First-principles data

Compound, Space group, Method, Result
Mg12In3Bi, P4/mmm, DFT (r2SCAN), mean Bader basin volume (Mg) 11.4 Å³; mean Bader basin volume (In) 57.1 Å³; mean Bader basin volume (Bi) 53.8 Å³
Sr4Al6MoO16, I-4m2, DFT (r2SCAN), mean Bader basin volume (Sr) 18.4 Å³; mean Bader basin volume (Al) 3.5 Å³; mean Bader basin volume (Mo) 12.1 Å³; mean Bader basin volume (O) 19.7 Å³
C8H15F3N4O4, P21, r2SCAN+rVV10, mean Bader basin volume (C) 6.0 Å³; mean Bader basin volume (H) 4.5 Å³; mean Bader basin volume (O) 17.6 Å³; mean Bader basin volume (N) 14.9 Å³; mean Bader basin volume (F) 15.0 Å³
CePbLi2Cl8, #2, r2SCAN+rVV10, mean Bader basin volume (Li) 3.7 Å³; mean Bader basin volume (Pb) 24.3 Å³; mean Bader basin volume (Ce) 17.7 Å³; mean Bader basin volume (Cl) 34.1 Å³